DFT results

Within r2SCAN, the (11-20) surface of La2AsSb (P63/mmc) (11.0 Å film) is found to have an E_surf of 0.97 J/m^2.
The (001) surface of MnFeB3 (Cmcm) (5.9 Å film) was studied in r2SCAN, where its E_surf equals 2.61 J/m^2.